Crystal  Symmetry  Method  Computed min. direct gap [eV]
tetragonal NaMn$_2$SbS  I4$_1$md  r²SCAN+rVV10  0.85